Calculated properties

formula	system	theory	remark	quadrupolar coupling constant CQ of ¹¹⁵In [MHz]	site spin magnetisation (Voronoi-cell integration) [electrons]
bixbyite In2O3	aluminum-zinc pair (Al_{In}–Zn_{In}), charge 0, spin 1/2, on the In site with 6 O at a mean 2.18 Å and the In site with 6 O at a mean 2.19 Å, about C1 symmetry, nucleus: In with 6 O at 2.13 to 2.35 Å, 2.35 Å from the atom with the most spin	r²SCAN on HSE06 geometries	a lower, rearranged state exists	175	-0.005